Computed values

[PBEsol, with HSE06's band energies] O3 S1 Zn4 (I4̄2m, tetragonal): product of the electron mobility and the 3/2 power of the relative DOS effective mass = 47 cm²/Vs, electron mobility along the c axis = 490 cm²/Vs
[PBEsol, with HSE06's band energies] Rb2BaBr4 (I-42d): product of the electron mobility and the 3/2 power of the relative DOS effective mass = 7 cm²/Vs, weighted hole mobility μ(m*_DOS/me)^(3/2) = 5 cm²/Vs, in-plane hole mobility (ab plane of a tetragonal, trigonal or hexagonal crystal) = 0.0 cm²/Vs, electron mobility along [001] (tetragonal) or [0001] (trigonal or hexagonal) = 36 cm²/Vs, ambipolar electron-hole mobility = 1.2 cm²/Vs
[PBEsol, with HSE06's band energies] Ca1 Li2 O4 Si1 (I4̄2m, tetragonal): product of the electron mobility and the 3/2 power of the relative DOS effective mass = 18 cm²/Vs, electron mobility along [001] (tetragonal) or [0001] (trigonal or hexagonal) = 48 cm²/Vs
[PBEsol, with HSE06's band energies] ZnGeO₃ ilmenite: product of the electron mobility and the 3/2 power of the relative DOS effective mass = 37 cm²/Vs, electron mobility along [001] (tetragonal) or [0001] (trigonal or hexagonal) = 210 cm²/Vs
[PBEsol, with HSE06's band energies] Bi1 O3 Sc1 (R3c, rhombohedral): product of the electron mobility and the 3/2 power of the relative DOS effective mass = 59 cm²/Vs, electron mobility along the c axis = 28 cm²/Vs
[PBEsol, with HSE06's band energies] Zn2TeS (I-42d): product of the electron mobility and the 3/2 power of the relative DOS effective mass = 46 cm²/Vs, electron mobility along [001] (tetragonal) or [0001] (trigonal or hexagonal) = 770 cm²/Vs
[PBEsol, with HSE06's band energies] cristobalite-type BAsO₄: product of the electron mobility and the 3/2 power of the relative DOS effective mass = 41 cm²/Vs, electron mobility along [001] (tetragonal) or [0001] (trigonal or hexagonal) = 83 cm²/Vs
[PBEsol, with HSE06's band energies] Cu1 N2 P1 (I4̄2d, tetragonal): product of the electron mobility and the 3/2 power of the relative DOS effective mass = 180 cm²/Vs, electron mobility along [001] (tetragonal) or [0001] (trigonal or hexagonal) = 630 cm²/Vs
[PBEsol, with HSE06's band energies] Cs2BaBr4 (I-42d): product of the electron mobility and the 3/2 power of the relative DOS effective mass = 6 cm²/Vs, weighted hole mobility μ(m*_DOS/me)^(3/2) = 5 cm²/Vs, in-plane hole mobility (ab plane of a tetragonal, trigonal or hexagonal crystal) = 0.0 cm²/Vs, electron mobility along [001] (tetragonal) or [0001] (trigonal or hexagonal) = 29 cm²/Vs, ambipolar electron-hole mobility = 1.4 cm²/Vs
[PBEsol, with HSE06's band energies] Ag1 In1 Mg2 Te4 (I4̄2m, tetragonal): product of the electron mobility and the 3/2 power of the relative DOS effective mass = 49 cm²/Vs, electron mobility along [001] (tetragonal) or [0001] (trigonal or hexagonal) = 640 cm²/Vs
[PBEsol, with HSE06's band energies] LiNbO3-type ZnSnO₃: product of the electron mobility and the 3/2 power of the relative DOS effective mass = 29 cm²/Vs, electron mobility along [001] (tetragonal) or [0001] (trigonal or hexagonal) = 220 cm²/Vs
[PBEsol, with HSE06's band energies] stannite CuZn₂GaS₄: product of the electron mobility and the 3/2 power of the relative DOS effective mass = 52 cm²/Vs, electron mobility along the c axis = 560 cm²/Vs
[PBEsol, with HSE06's band energies] Li2MgO2 (P-3m1): product of the electron mobility and the 3/2 power of the relative DOS effective mass = 46 cm²/Vs, electron mobility along [001] (tetragonal) or [0001] (trigonal or hexagonal) = 140 cm²/Vs
[PBEsol, with HSE06's band energies] Bi2 Ca1 O6 (P3̄1m, trigonal): product of the electron mobility and the 3/2 power of the relative DOS effective mass = 28 cm²/Vs, electron mobility along the c axis = 87 cm²/Vs
[PBEsol, with HSE06's band energies] Bi2 O1 S2 (P4/nmm, tetragonal): product of the electron mobility and the 3/2 power of the relative DOS effective mass = 350 cm²/Vs, electron mobility along [001] (tetragonal) or [0001] (trigonal or hexagonal) = 3 cm²/Vs
[PBEsol, with HSE06's band energies] scheelite SrWO4 (I41/a), carriers: electrons: product of the electron mobility and the 3/2 power of the relative DOS effective mass = 17 cm²/Vs, electron momentum scattering time = 5 fs, absolute value of the Seebeck coefficient S at n = 10¹⁸ cm⁻³ (n-type, same model) = 610 uV/K, DOS effective mass m*d of electrons with HSE06 band energies = 3.74 mₑ
[PBEsol, with HSE06's band energies] Ag1 Ga2 Li1 Te4 (I4̄, tetragonal): product of the electron mobility and the 3/2 power of the relative DOS effective mass = 57 cm²/Vs, electron mobility along [001] (tetragonal) or [0001] (trigonal or hexagonal) = 820 cm²/Vs
[PBEsol, with HSE06's band energies] 2H-WS2 (P63/mmc): product of the electron mobility and the 3/2 power of the relative DOS effective mass = 530 cm²/Vs, electron mobility along [001] (tetragonal) or [0001] (trigonal or hexagonal) = 240 cm²/Vs
[PBEsol, with HSE06's band energies] Cd2 S1 Te1 (I4̄2d, tetragonal): product of the electron mobility and the 3/2 power of the relative DOS effective mass = 36 cm²/Vs, electron mobility along [001] (tetragonal) or [0001] (trigonal or hexagonal) = 800 cm²/Vs
[PBEsol, with HSE06's band energies] Na1 Nb1 S2 (P6₃/mmc, hexagonal): product of the electron mobility and the 3/2 power of the relative DOS effective mass = 370 cm²/Vs, electron mobility along [001] (tetragonal) or [0001] (trigonal or hexagonal) = 160 cm²/Vs
[PBEsol, with HSE06's band energies] Ca1 Mg5 P4 (P3̄m1, trigonal): product of the electron mobility and the 3/2 power of the relative DOS effective mass = 190 cm²/Vs, weighted hole mobility μ(m*_DOS/me)^(3/2) = 40 cm²/Vs, in-plane hole mobility (ab plane of a tetragonal, trigonal or hexagonal crystal) = 36 cm²/Vs, electron mobility along [001] (tetragonal) or [0001] (trigonal or hexagonal) = 9 cm²/Vs, ambipolar electron-hole mobility = 74 cm²/Vs
[PBEsol, with HSE06's band energies] delafossite CuAlO₂ (R3̄m, rhombohedral): product of the electron mobility and the 3/2 power of the relative DOS effective mass = 110 cm²/Vs, electron mobility along [001] (tetragonal) or [0001] (trigonal or hexagonal) = 240 cm²/Vs
[PBEsol, with HSE06's band energies] tetragonal BaO₂ (I4/mmm, tetragonal): product of the electron mobility and the 3/2 power of the relative DOS effective mass = 14 cm²/Vs, electron mobility along [001] (tetragonal) or [0001] (trigonal or hexagonal) = 13 cm²/Vs
[PBEsol, with HSE06's band energies] Cs1 H1 S1 (I4/m, tetragonal): product of the electron mobility and the 3/2 power of the relative DOS effective mass = 10 cm²/Vs, electron mobility along [001] (tetragonal) or [0001] (trigonal or hexagonal) = 8 cm²/Vs